When TaCl5 adsorbed on an α-cristobalite SiO2(101) slab carrying 4.9 Si-CH3 per nm² (non-dissociative adsorption, θ = 0.61 nm⁻²) is calculated with r2SCAN+rVV10, the adsorption-induced deformation energy of the surface is 0.05 eV, the energy cost of distorting the adsorbate from its free geometry to its adsorbed geometry is 0.13 eV, the adsorbate-slab interaction energy, excluding deformation energies is -0.54 eV, the nonlocal dispersion contribution to the adsorption energy is -0.35 eV, the change in vibrational zero-point energy (ZPE) due to adsorption is 0.01 eV and the harmonic wavenumber of the highest-frequency adsorbate mode is 422 cm-1.
When SiH3(NEt2) adsorbed on bare α-Al2O3(0001) (non-dissociative adsorption, θ = 0.73 nm⁻²) is calculated with r2SCAN+rVV10 (remark: partly dissociated, with a bond stretched by over 18%; at best metastable, as a reacted form is lower in r2SCAN+rVV10), the adsorption-induced deformation energy of the surface is 1.75 eV, the energy cost of distorting the adsorbate from its free geometry to its adsorbed geometry is 3.91 eV, the adsorbate-slab interaction energy, excluding deformation energies is -8.06 eV and the nonlocal dispersion contribution to the adsorption energy is -0.49 eV.
We ran r2SCAN+rVV10 on the BF3/monoclinic HfO2(-111) adsorption system, bare surface (non-dissociative adsorption, θ = 0.76 nm⁻²) and found that its adsorption-induced deformation energy of the surface is 1.06 eV, its energy cost of distorting the adsorbate from its free geometry to its adsorbed geometry is 2.64 eV, its adsorbate-slab interaction energy, excluding deformation energies is -6.26 eV, its nonlocal dispersion contribution to the adsorption energy is -0.27 eV, its change in vibrational zero-point energy (ZPE) due to adsorption is 0.03 eV and its harmonic wavenumber of the highest-frequency adsorbate mode is 1296 cm-1.
We ran r2SCAN+rVV10 on SiH3 adsorbed on Cl-terminated Si(100)-(2×1) with one Cl per dimer atom (non-dissociative adsorption, θ = 0.85 nm⁻²) (remark: a self-trapped state could be lower; the gap nearly closes, so it's sensitive to the cell and method; at best metastable, as a reacted form is lower in r2SCAN+rVV10) and found that its adsorption-induced deformation energy of the surface is 0.51 eV, its energy cost of distorting the adsorbate from its free geometry to its adsorbed geometry is 0.18 eV, its adsorbate-slab interaction energy, excluding deformation energies is -1.16 eV, its nonlocal dispersion contribution to the adsorption energy is -0.26 eV, its change in vibrational zero-point energy (ZPE) due to adsorption is 0.15 eV and its harmonic wavenumber of the highest-frequency adsorbate mode is 2308 cm-1.